Calculated properties

Compound & Symmetry & Case & Method & Remark & Result \\
\hline
MoW2Si6 & C222, #21 & -3% (010) biaxial strain & PBEsol & - & E_strain 42.28 meV per atom; average of the two in-plane principal stresses (tension taken as positive) -17.58 GPa \\
AlCuIr & P3m1, #156 & - & PET-OMat-S (machine-learned potential) & - & ΔEf -0.24 eV per atom \\
WTiCV & R3m, #160 & - & PET-MAD-S 1.6 (machine-learned potential) & without LO-TO splitting & highest Γ-point phonon frequency 680 1/cm \\
NbTaC2 & P-6m2, #187 & - & PET-OMat-S (machine-learned potential) & - & C44 59.96 GPa \\